Simulation summary

N on Si's site next to a vacancy of Si in diamond cubic Si (Fd-3m) (charge 0, spin 1/2, about Cs symmetry, nucleus: Si with 3 Si at 2.36 to 2.48 Å, 3.65 Å from the atom with the most spin, mean of 2 alike) was studied in DD-PBE0 on HSE06 geometries, where its net spin on the atom (in its Voronoi cell) equals 0.033 electrons.

N_i in β-trisilicon tetranitride (charge -2, spin 1/2, about C1 symmetry, nucleus: Si with 4 N at 1.70 to 1.76 Å, 2.89 Å from the atom with the most spin) was studied in r²SCAN on HSE06 geometries (remark: this charge is never the stable one), where its net spin on the atom (in its Voronoi cell) equals -0.001 electrons.

H_i-F_O in monoclinic hafnium dioxide (charge -1, spin 1/2, on the O site with 3 Hf at a mean 2.08 Å, about C1 symmetry, nucleus: Hf with 7 O at 2.05 to 2.26 Å, 3.41 Å from the atom with the most spin) was studied in HSE06 (remark: this charge is never the stable one), where its net spin on the atom (in its Voronoi cell) equals 0.015 electrons, its net s spin on the atom (in its PAW sphere) equals 0.001 electrons and its net d spin on the atom (in its PAW sphere) equals 0.014 electrons.

Within r²SCAN on HSE06 geometries, O on C's site next to a vacancy of Si in 3C-SiC (F-43m) (3C polytype, charge 0, spin 1, about C3v symmetry, nucleus: C with 4 Si at 1.88 to 1.91 Å, 2.98 Å from the atom with the most spin, mean of 3 alike) is found to have a net spin on the atom (in its Voronoi cell) of 0.026 electrons.

V_O-F_O in α-quartz silicon dioxide (P3221) (charge 0, spin 1/2, about C1 symmetry, nucleus: Si with 2 O at 1.65 Å and 1 Si at 2.40 Å, part of the defect and with the most spin) was studied in r²SCAN on HSE06 geometries, where its net spin on the atom (in its Voronoi cell) equals 0.597 electrons.

V_Ge in zinc-blende Si0.5Ge0.5 (an ordered alloy, charge -2, spin 1, about D2d symmetry, nucleus: Si with 4 Ge at 2.40 to 2.41 Å, 4.19 Å from the atom with the most spin, mean of 8 alike) was studied in HSE06 (remark: a lower, rearranged state exists; the state is in doubt), where its net spin on the atom (in its Voronoi cell) equals 0.018 electrons, its net s spin on the atom (in its PAW sphere) equals 0.001 electrons and its net p spin on the atom (in its PAW sphere) equals 0.007 electrons.